Calculated properties

hexagonal Zr3Ir2RhAl3 (P-62m), (10-10) surface, 6.1 Å thick film | r2SCAN meta-GGA | work function: 3.59 eV